First-principles data

Calculations on InO3Sc (R32, no. 155) (+0.75% shear deformation between [1-100] and [0001]) with DFT-PBEsol yield a ΔE vs. the undeformed cell of 0.150 meV atom⁻¹ and a τ of 0.521 GPa.
Calculations on L12 Pt3Ag (Pm-3m) (+1.5% biaxial strain in the (110) plane, other dimensions held) with EAM (force field) yield a ΔE vs. the undeformed cell of 11.12 meV atom⁻¹ and a half-trace of the in-plane stress tensor (compression negative) of 7.445 GPa.
With PET-OMat-S (machine-learned potential), we obtain for AsRbSe2Sr3 (P4/mmm, no. 123) ((001) biaxial strain, ε = -1%) a ΔE vs. the undeformed cell of 1.441 meV atom⁻¹ and a half-trace of the in-plane stress tensor (compression negative) of -0.631 GPa.
Calculations on Ge3Si (P-4m2) (+3% shear strain between [100] and [001]) with TPSS yield a ΔE vs. the undeformed cell of 4.002 meV atom⁻¹ and a τ of 1.865 GPa.
Calculations on nickel hexathiohypodiphosphate (NiPS3) (C2/m, no. 12) (uniaxial [100] strain of +2%) with vdW-DF-cx (remark: not the ground state; doubtful) yield a ΔE vs. the undeformed cell of 2.338 meV atom⁻¹ and a σ (uniaxial, tension positive) of 2.314 GPa.
With PBE+D4, we obtain for Cd2STe (P3m1) (+3% biaxial strain in the (0001) plane) a ΔE vs. the undeformed cell of 11.92 meV atom⁻¹ and a half-trace of the in-plane stress tensor (compression negative) of 2.094 GPa.
Calculations on Cd8S7Se (P3m1) (+3% uniaxial strain along [1-100]) with Stillinger-Weber (force field) yield a ΔE vs. the undeformed cell of 6.946 meV atom⁻¹ and a σ (uniaxial, tension positive) of 2.941 GPa.
With CHGNet 0.3.0 (machine-learned potential), we obtain for K2Hg3Ge2S8 (C2) (+1.5% uniaxial strain along [100]) a ΔE vs. the undeformed cell of 0.171 meV atom⁻¹ and a σ (uniaxial, tension positive) of 0.127 GPa.
Calculations on In3GaSbP3 (R3m) (-1.5% biaxial strain in the (0001) plane, other dimensions held) with DFT-PBE yield a ΔE vs. the undeformed cell of 5.113 meV atom⁻¹ and a half-trace of the in-plane stress tensor (compression negative) of -2.072 GPa.
Calculations on elemental iron (Fe) (I4/mmm, no. 139) (+6.75% shear deformation between [100] and [001]) with MACE-MPA-0 (machine-learned potential) (remark: doubtful) yield a ΔE vs. the undeformed cell of 17.82 meV atom⁻¹ and a τ of 8.364 GPa.
With DFT-PBEsol, we obtain for In6La (P4/nbm, no. 125) (uniaxial [100] strain of +3%) (remark: doubtful) a ΔE vs. the undeformed cell of 5.800 meV atom⁻¹.
Calculations on BaFe2S3 (Cmcm, no. 63) (+1.5% shear deformation between [100] and [001]) with CHGNet 0.3.0 (machine-learned potential) yield a ΔE vs. the undeformed cell of 0.158 meV atom⁻¹ and a τ of 0.165 GPa.
Calculations on a sheet of In2SeS (+4% uniaxial strain in its plane, at right angles to a shortest lattice vector, other dimensions held) with DFT-PBEsol yield a ΔE vs. the undeformed cell of 9.046 meV atom⁻¹ and a uniaxial stress as force per unit width (positive for tension) of 2.120 N/m.
Calculations on MgZn7O8 (Pm) (+1.6% biaxial strain in the (010) plane, other dimensions held) with rigid-ion Morse (force field) yield a ΔE vs. the undeformed cell of 5.526 meV atom⁻¹ and a half-trace of the in-plane stress tensor (compression negative) of 4.589 GPa.
Calculations on AsGa2P (Cm, no. 8) (+3% [100] uniaxial strain, lateral dimensions fixed) with WC yield a ΔE vs. the undeformed cell of 8.427 meV atom⁻¹ and a σ (uniaxial, tension positive) of 4.011 GPa.
Calculations on Cd3ZnSe4 (P21) (+1% uniaxial strain along [001]) with Stillinger-Weber (force field) yield a ΔE vs. the undeformed cell of 0.648 meV atom⁻¹ and a σ (uniaxial, tension positive) of 0.805 GPa.